Calculated properties

Compound  Symmetry  Functional  Mean Bader charge (Y) [e]  Mean Bader charge (Ni) [e]  Mean Bader charge (Zn) [e]
monoclinic Y4Ni2Zn5  P2/m, #10  r2SCAN meta-GGA  1.54  -1.23  -0.74